Simulation summary

inverse perovskite Ca3TlN, neutral Ca interstitial (Ca(i)), 40-atom cell, from the pure elements
functional: HSE06
remark: doubtful: it includes the strain energy of another functional's geometry
defect formation enthalpy ΔH$_f$: 2.35 eV

tetragonal rutile VO$_2$(110) surface, 6.4 Å thick film
functional: PBEsol
N(E) within ~0.2 eV of E$_F$: 0.390 states/eV per atom
spin polarization P close to the Fermi level: 55.73 %
largest atomic spin magnetic moment: 0.839 Bohr magnetons

monoclinic BaCaCoN$_2$ (space group C2/m, no. 12)
functional: PET-OMat-S (machine-learned potential)
shear modulus (VRH average): 27.98 GPa
Young's modulus E in the Hill approximation: 71.98 GPa
Hill-averaged Poisson ratio: 0.286
polycrystalline longitudinal sound velocity: 4.540 km s⁻¹
transverse sound velocity v$_t$ of the polycrystalline aggregate: 2.485 km s⁻¹
elastic Debye temperature θ$_D$: 307.2 K

orthorhombic RuB$_2$ (space group Pmmn, no. 59), substitutional silicon on the ruthenium site, substituted fraction x = 1/8
functional: LDA
remark: doubtful: it includes the strain energy of another functional's geometry
substitution energy: 2.75 eV

rhombohedral Zn$_4$SiGe$_3$O$_{12}$ (space group R3, no. 146)
functional: PBEsol
B$_0$: 218 GPa

orthorhombic La$_2$GaTe(001) surface (space group Cmcm, no. 63), 17.4 Å thick film
functional: mBEEF
N(E) within ~0.2 eV of E$_F$: 0.732 states/eV per atom

Sr2ZnNAs (space group P21/m), (010) surface, 6.0 Å film
functional: N12-SX
calculated minimum vertical band gap: 1.373 eV

monoclinic Ta$_2$Re$_5$ (space group C2/m, no. 12)
functional: r2SCAN+SOC
N(E) within ~0.4 eV of E$_F$: 0.656 states/eV per atom

rhombohedral Mo$_2$Ru$_5$(10$\bar{1}$1) surface (space group R$\bar{3}$m, no. 166), 9.3 Å thick film
functional: r2SCAN+D3(BJ)-ATM+SOC
N(E) within ~0.2 eV of E$_F$: 1.213 states/eV per atom

monoclinic Sr$_2$Au$_6$AgZn (space group C2/m, no. 12), neutral vacant gold site (site 1 of 2), 30-atom supercell, elemental reference states
functional: HSE06
remark: doubtful: it includes the strain energy of another functional's geometry
defect formation enthalpy ΔH$_f$: 0.47 eV

orthorhombic ScZnVO$_4$ (space group Imma, no. 74), substitutional fluorine on the oxygen site (next to 2 Sc, 1 V and 1 Zn), substituted fraction x = 1/16
functional: r²SCAN
spin polarization P close to the Fermi level: 99.98 %
total spin magnetic moment of the cell: 9 Bohr magnetons
largest atomic spin magnetic moment: 1.828 Bohr magnetons

orthorhombic CaTl$_2$O$_4$ (space group Cmcm, no. 63), substitutional magnesium on the calcium site, substituted fraction x = 1/6
functional: HSE06
calculated width of the largest electronic gap close to E$_F$: 0.994 eV
calculated energy gap between occupied and unoccupied states: 0.994 eV